Calculated properties

SevenNet-l3i5 (machine-learned potential) predicts that the (11-20) surface of BaCaAg2Zn2 (P-3m1) (t_film = 7.0 Å) has a surface energy γ of 0.50 J m-2.

r²SCAN+SOC gives the (001) surface of Y2Pt6Al (C2/m) (t_film = 6.0 Å) an electronic DOS in a window of about ±0.2 eV centered on the Fermi energy of 0.552 states/eV per atom.

HSE06 predicts that a neutral P-site vacancy (VP) (5-fold site) in La3Cu4P4 (Immm) (supercell of 33 atoms) has an electronic DOS in a window of about ±0.4 eV centered on the Fermi energy of 0.321 states/eV per atom.

r²SCAN+D3(BJ)-ATM predicts that Nb-site Zn (ZnNb) in rhombohedral KNbO3 (R3m) (1/7 substitution) has a computed width of the largest electronic gap close to E_F of 2.702 eV and a computed E_LUMO − E_HOMO of 0.000 eV.